DFT results

crystal	symmetry	case	theory	remark	result
As	Cmce	sheet, 2 layers	DFT-LDA	-	electron affinity χ 4.2 eV
WMoO6	P4mm	neutral v_O (next to 1 Mo), 32-atom host supercell	optB88-vdW	doubtful	cell spin magnetic moment 0.444 Bohr magnetons; maximum site-projected spin moment 0.145 Bohr magnetons